{"formula": "gas-phase dissociation SnMe3(tBu) → SnMe2(tBu) + CH3", "xc": "PBE0-D3(BJ)//ωB97X-D3(BJ)", "remark": "not checked against measurements", "bond dissociation energy at 0 K [eV]": 2.87}
{"formula": "gaseous NbFCl4⁺", "case": "doublet, cation of: tetrachlorofluoroniobium", "xc": "ωB97X-D3(BJ)", "zero-point energy [eV]": 0.217, "lowest harmonic wavenumber [cm-1]": 17, "highest harmonic wavenumber [cm-1]": 758}
{"formula": "4H-silicon carbide", "case": "Rh_C, 4H polytype, quasicubic carbon site, +1 charge state, defect density 1 × 10²⁰ cm⁻³, without phonon-electron scattering", "xc": "r²SCAN + T-matrix and Boltzmann transport", "remark": "this method missed its lab check on dopants that give free carriers; the defect's scattering is probably a little low", "mean phonon-defect scattering rate from the force-constant change alone (2 THz) [ns⁻¹]": 0.41, "mean phonon-defect scattering rate from the force-constant change alone (3 THz) [ns⁻¹]": 33, "mean phonon-defect scattering rate from the force-constant change alone (4 THz) [ns⁻¹]": 20, "mean phonon-defect scattering rate from the force-constant change alone (6 THz) [ns⁻¹]": 30, "mean phonon-defect scattering rate from the force-constant change alone (8 THz) [ns⁻¹]": 150, "mean phonon-defect scattering rate from the force-constant change alone (12 THz) [ns⁻¹]": 130}
{"formula": "a-HfO2 surface, F surface density 6.7 nm⁻²", "case": "reaction Hf* + 4 F* + Ga(NMe2)3(g) → Hf vacancy + HfF3(NMe2)(g) + GaF(NMe2)2(g) at a top Hf atom (originally bonded to 5 F and 1 O), 1.19 nm^2 surface supercell", "xc": "RPBE//r²SCAN+rVV10", "remark": "r2SCAN+rVV10 missed its lab check on which materials etch; one patch of a glass that a learned potential made; the surface is metastable, as it has a lower form", "overall reaction energy per atom removed [eV]": 1.78}
{"formula": "molybdenum disilicide (MoSi2)", "sg": "I4/mmm", "case": "Re_Si", "xc": "PBEsol", "remark": "not checked against measurements", "formation energy relative to that of Re's most stable site (extreme Mo-rich limit, where a native defect costs no energy) [eV]": 0.13, "formation energy relative to that of Re's most stable site (extreme Si-rich limit, where a native defect costs no energy) [eV]": 8.76, "formation energy relative to that of Re's most stable site (chemical potentials midway between their two extremes) [eV]": 4.44}
{"formula": "clean Ru(0001)", "case": "inhibitor layer of trimethylamine (bound by NMe3 → C3H8N* + ½ H2), supercell area 1.57 nm², surface density 0.6 molecules per nm²", "xc": "r²SCAN+rVV10", "mean length of the C-Ru bonds to the surface [Å]": 2.28, "mean length of the N-Ru bonds to the surface [Å]": 2.18, "mean Bader charge of a molecule's largest adsorbed fragment [e]": -0.20, "change in the cell's dipole moment from the uninhibited surface (positive if its positive end points outward) [e Å]": 0.66}
{"formula": "gaseous AlCl(OH)2", "xc": "PBE0-D3(BJ)", "Al-Cl distance (centre to ligand) [Å]": 2.081, "Al-O distance (centre to ligand) [Å]": 1.683, "intrinsic atomic orbital charge on the central Al [e]": 1.38, "Bader charge on the central Al [e]": 2.49}
{"formula": "chain-C6 adsorbed on Si-terminated IrSi(011) (axes b < a < c)", "case": "chain-C6: a chain of bare carbon atoms", "xc": "optB88-vdW//rev-vdW-DF2", "remark": "the same calculation in rev-vdW-DF2 missed its lab check", "formation energy (against CH4(g) and H2(g)) [eV]": 11.78}
{"formula": "gas-phase dissociative ionization e⁻ + GaMe3(PH3) → GaMe2(PH3) + CH3⁺ + 2 e⁻", "xc": "r²SCAN-D4//ωB97X-D3(BJ)", "remark": "not checked against measurements", "thermochemical threshold energy at 0 K [eV]": 13.06}
{"formula": "InGaZnO4 quenched into the amorphous state at 3 K ps⁻¹", "case": "interstitial H (charge 0; as H on metal; nearest metals Zn at 1.8 Å, Ga at 2.7 Å, Zn at 2.8 Å, Ga at 3.1 Å and Ga at 3.2 Å)", "xc": "HSE06 on r²SCAN geometries", "remark": "not checked against measurements; a learned potential made the glass; this form is never the stable one in HSE06", "standard deviation of the whole ESR pattern from In, Ga and H hyperfine splittings [mT]": 21.8, "standard deviation of the whole ESR pattern from In, Ga and H hyperfine splittings (without the nucleus that adds most) [mT]": 2.6, "participation ratio of the spin (as a share of a cell of about 170 atoms)": 0.021}
{"formula": "clean Mo(110)", "case": "surface Mo atom (bonded to 10 Mo, and to O and Mo of the adsorbate; level with the adsorbate-free surface's top heavy atom) beside reacted MoOCl4 (split into ClMoO (on Mo) and 3 × Cl (on Mo)), at a coverage of 0.89/nm²", "xc": "PBEsol ΔSCF on r²SCAN+rVV10 geometries", "remark": "its lab check passed, but had no case like this; other products may be lower", "core-level Mo 3d5/2 binding energy (from the Fermi level, calibrated to one measured line) [eV]": 227.73, "core-level Mo 3d5/2 binding-energy shift (relative to the substrate's own line) [eV]": -0.17}
{"formula": "Al(CH3CH(CH2)CH3)Cl2(ad) dissociation to AlCl2(ad) + CH3CH(CH2)CH3(ad) over RuAl(100) (Al termination)", "xc": "rev-vdW-DF2", "Al-C distance in the transition state (breaking bond) [Å]": 3.76, "magnitude of the transition state's imaginary frequency (rigid slab) [cm-1]": 130, "net Bader charge on the adsorbate in the transition state [e]": -0.60, "zero-point correction to the forward barrier [eV]": -0.06}